DFT results

When orthorhombic copper palladium oxide CuPd3O4 (space group Pmna) (temperature: 300) is calculated with Boltzmann equation in r²SCAN+rVV10, the mean width of the phonons, as a share of their frequency, at 300 K by the Boltzmann equation in r2SCAN is 0.42 % and the share of the lattice thermal conductivity that is tunnelling between modes at 300 K by the Boltzmann equation in r2SCAN is 0.47 %.
When monoclinic AgCuSiTe3 (space group Cc) is calculated with r²SCANh, the magnetic moment is 0.00 μB per atom.
We ran r2SCAN meta-GGA on orthorhombic palladium copper hydride Pd3CuH4 (space group Pbam) and found that its magnetic moment is 0.00 μB per atom.
We ran r²SCAN, Reuss's bound at 300 K on rhombohedral gold scandium oxide AuScO2 (space group R-3m) and found that its Reuss bulk modulus at 300 K by r2SCAN is 137.9 GPa.
When SrCa2Co3N3 (space group Cmmm) (carriers: electrons) is calculated with HSE06 with spin-orbit coupling where it matters, at 300 K (remark: without spin-orbit coupling), the density-of-states mass of the electrons in HSE06 is 0.59 mₑ.
When cubic potassium beryllium silicide K2BeSi4 (space group F-43m) is calculated with r2SCAN meta-GGA, the shear modulus is 28 GPa and the Young's modulus is 69 GPa.
When rhombohedral PdTe (palladium monotelluride) (space group R3m) (spin-orbit: if heavy) is calculated with the Boltzmann equation for a metal (on r²SCAN's electron-phonon coupling, with PBEsol's spin-orbit correction), the phonon-limited resistivity at 300 K in r2SCAN, with any correction for spin-orbit coupling is 34.93 μΩ cm, the phonon-limited resistivity at 300 K along the best direction in r2SCAN, with any correction for spin-orbit coupling is 17.76 μΩ cm, the ratio of the highest to the lowest resistivity by direction in r2SCAN, with any correction for spin-orbit coupling is 3.81, the mean free path of electrons at 300 K in r2SCAN, with any correction for spin-orbit coupling is 6.4 nm, the Drude lifetime of the electrons at 300 K is 10.6 fs and the resistivity at 300 K of a square wire 8 nm wide in r2SCAN, with any correction for spin-orbit coupling is 26.4 μΩ cm.
When Cu6HfO8 (space group Fm-3m) (temperature: 300, grain: 50) is calculated with Boltzmann equation in PET-OMat, on a structure that the potential relaxed and DFT didn't, the mean lattice thermal conductivity in grains of 50 nm at 300 K by the Boltzmann equation in a learned potential is 3.91 W/(m K).
When monoclinic K2MoO2F4 (space group Cm) is calculated with r²SCAN+rVV10, the shear modulus is 19 GPa and the Young's modulus is 48 GPa.
When tetragonal GaBF4 (space group I-42m) is calculated with r2SCAN meta-GGA, the magnetic moment is 0.00 μB per atom.
When cubic manganese rhodium oxide MnRh2O4 (space group Fd-3m) is calculated with HSE06 hybrid DFT, the formation energy is -1.28 eV per atom.
When rhombohedral MgTeS3 (space group R3c) is calculated with r²SCAN, of the electrons alone, at long wavelengths, the birefringence is 0.097 and the refractive index is 3.147.
When rhombohedral strontium magnesium molybdenum oxide SrMg2Mo3O12 (space group R-3c) is calculated with r2SCAN meta-GGA, the bulk modulus is 74 GPa.
When orthorhombic manganese palladium platinum oxide MnPdPt2O6 (space group Cccm) is calculated with r²SCAN+U, the density is 9.47 g/cm³, the energy above competing phases is 59 meV/atom and the states at Fermi level is 0.26 per eV per atom.
We ran r²SCAN+rVV10 on orthorhombic HgIn2Te3Se (space group P212121) and found that its volume is 33.6 Å³ per atom.
We ran r2SCAN meta-GGA on tetragonal intermetallic CoCu2Ga2 (space group I4/mmm) and found that its shear modulus is 54 GPa and its Young's modulus is 145 GPa.
When a (101)-oriented surface of triclinic CsGe2Br5 (space group P1) is calculated with r²SCAN+rVV10, the surface energy is 0.19 J/m².
We ran r2SCAN meta-GGA on the (0001) surface of Na2Pt3Sb (space group P63/mmc) and found that its surface energy is 0.69 J/m².
When double perovskite Ba2ScSbO6 (temperature: 300, mass of: Ba, mass: 40.0) is calculated with Boltzmann equation in the hybrid HSE06, with Ba's mass set to 40, the share of the lattice thermal conductivity that is tunnelling between modes at 300 K by the Boltzmann equation in HSE06, with one element's mass changed is 3.71 %, the share of the heat-carrying phonons' scattering that is by four-phonon collisions at 300 K by the Boltzmann equation in HSE06, with one element's mass changed is 11.4 %, the free path beyond which half of the heat is carried at 300 K by the Boltzmann equation in HSE06, with one element's mass changed is 30.9 nm, the lattice thermal conductivity along a at 300 K by the Boltzmann equation in HSE06, with one element's mass changed is 11.21 W/(m K), the lattice thermal conductivity along b at 300 K by the Boltzmann equation in HSE06, with one element's mass changed is 11.21 W/(m K) and the lattice thermal conductivity along c at 300 K by the Boltzmann equation in HSE06, with one element's mass changed is 11.21 W/(m K).
We ran HSE06 hybrid DFT on Cd2Se7O16 (space group P1) and found that its calculated least direct gap is 4.56 eV and its calculated band gap with spin-orbit coupling is 4.51 eV.
We ran r²SCAN+U on orthorhombic MoBO3 (space group Cmcm) and found that its magnetic moment is 0.00 μB per atom.
We ran r2SCAN meta-GGA on Li3Zr3Se4S2 (space group Fddd) and found that its magnetic moment is 0.00 μB per atom.
We ran Slack's formula on r²SCAN's elastic constants on tetragonal lead tellurite and found that its lattice thermal conductivity at 300 K by Slack's formula is 1.2 W/(m K).
When a (310)-oriented surface of monoclinic Zn5Ga12O2N14 (space group Pm) is calculated with r2SCAN meta-GGA, the surface energy is 1.61 J/m².
When tetragonal AgBS2 (space group I-42d) (carriers: both) is calculated with a model fitted to full electron-phonon transport (PBEsol, on bands fitted to HSE06's, with spin-orbit coupling), the best power factor with electrons, as a mean over directions, by a model fitted to full matrix elements is 9.5 μW/(cm K²) and the best power factor with holes, as a mean over directions, by a model fitted to full matrix elements is 26 μW/(cm K²).
When tetragonal Lu5Y5Pt8Cu2Sn2Sb8 (space group I-4) is calculated with r2SCAN meta-GGA, the shear modulus is 54 GPa and the Young's modulus is 138 GPa.
We ran r2SCAN meta-GGA on orthorhombic ZnAlON (space group Pna21) and found that its density is 4.59 g/cm³, its energy above competing phases is -11 meV/atom and its cohesive energy is 4.87 eV/atom.
When tetragonal MoO2 (molybdenum dioxide) (space group I4/m) is calculated with r²SCAN+U (remark: the magnetic order is undecided), the largest atomic moment is 1.02 μB and the magnetisation is 0.00 T.
When a (001)-oriented surface of tetragonal intermetallic Na7Ca2Pd (space group P4/mmm) is calculated with r2SCAN meta-GGA, the surface energy is 0.21 J/m².
We ran r2SCAN meta-GGA on a (10-12)-oriented surface of trigonal intermetallic Rb3Au3Zn4 (space group P-3m1) and found that its work function is 3.03 eV.
We ran r2SCAN meta-GGA on BaTa4O8 (space group P-6m2) (remark: the magnetic order is undecided) and found that its largest atomic moment is 0.07 μB, its magnetisation is 0.04 T and its size of the spin polarisation at Fermi level is 43 %.
When CrB-type vanadium monoboride (spin-orbit: if heavy) is calculated with r2SCAN meta-GGA, the phonon-limited resistivity at 300 K along the best direction in r2SCAN, with any correction for spin-orbit coupling is 8.84 μΩ cm, the ratio of the highest to the lowest resistivity by direction in r2SCAN, with any correction for spin-orbit coupling is 1.52, the phonon-limited resistivity at 77 K by Ziman's formula in r2SCAN, with any correction for spin-orbit coupling is 0.36 μΩ cm, the rise of the phonon-limited resistivity with temperature at 300 K is 0.494 % per K, the Drude lifetime of the electrons at 300 K in r2SCAN, with any correction for spin-orbit coupling is 28.2 fs and the plasma energy in r2SCAN, with any correction for spin-orbit coupling is 4.15 eV.